DFT results

GaSb (gallium antimonide) / DFT (PBEsol) / bulk modulus K: 51 GPa; vs experiment: bulk modulus 56 GPa (zincblende)
YSb2 (yttrium antimonide) (space group P6/mmm, #191) / DFT-LDA / theoretical band gap Eg: 0.0 eV
YSc2InN4 (yttrium scandium indium nitride) (space group I4/mmm, #139) / DFT (PBE) / formation energy from the elements: -1.2 eV atom⁻¹
Ag2S (silver sulfide) (space group Pn-3m, #224) / DFT (PBE) (remark: doubtful) / theoretical Eg (direct): 1.540 eV; vs experiment: Ag2S (monoclinic, P21/c): band gap 1.0 eV
GeSi5 (space group P3m1), +2% uniaxial strain along [0001] / DFT-LDA / electron effective mass m*: 0.27 mₑ
Sr2HfSnO6 (strontium hafnium tin oxide) (space group P4/mmm, #123) / DFT (PBE) / electron effective mass m*: 0.32 mₑ
CdTe (cadmium telluride), uniaxially strained by +2.4% along [110] / DFT (PBE) / electron effective mass m*: 0.05 mₑ; vs experiment: unstrained CdTe (F-43m): electron mass 0.111 m_e
InGaAlAs3 (indium gallium aluminum arsenide) (space group P3m1, #156) / LAK / average volume per atom: 26 Å³ per atom
Fe2PdNi (space group P4/mmm) / EAM (force field) / C44: 77.62 GPa / Hill-averaged Poisson ratio: 0.356
ZnCdNi4O8 (zinc cadmium nickel oxide) (space group F-43m, #216) / DFT (PBEsol) / average volume per atom: 10 Å³ per atom
Hg3SSeTe (space group P3m1, #156) / r2SCAN meta-GGA / C44: 10.73 GPa / Hill-averaged Poisson ratio: 0.378 / vL (polycrystal): 2.902 km s⁻¹ / polycrystalline shear wave velocity: 1.284 km s⁻¹ / Debye characteristic temperature from elastic data: 138.1 K
VO2(B) (space group C2/m) / revPBE (remark: doubtful: it includes the strain energy of another functional's geometry) / formation energy from the elements: -2.3 eV atom⁻¹; vs experiment: V2O4 (alpha, P21/c): formation enthalpy -1427.2 kJ/mol (298 K)
Cd3Al (space group I4/mmm), at 8 GPa / DFT (PBE) / average volume per atom: 19 Å³ per atom
SmHfSi (samarium hafnium silicide) (space group I4/mmm, #139), at a pressure of 4 GPa / DFT (PBE) / lattice constant a: 4.135 Å / c-axis lattice parameter: 15.86 Å / density ρ: 8.743 g/cm3 / average nearest-neighbor distance: 2.898 Å / smallest first-neighbour distance of silicon: 2.807 Å / longest Si–X distance (X = first-shell neighbor): 3.164 Å
WVO4 (tungsten vanadium oxide) (space group Pmn2_1, #31), biaxially strained by +1.5% in the (010) plane / DFT (PBE) / longest V–X distance (X = first-shell neighbor): 2.063 Å / εzz (z normal to the (010) plane): -1.561 %
FeCo2PdB4 (iron cobalt palladium boride) (space group Pm, #6) / DFT (PBEsol) / formation energy from the elements: -0.3 eV atom⁻¹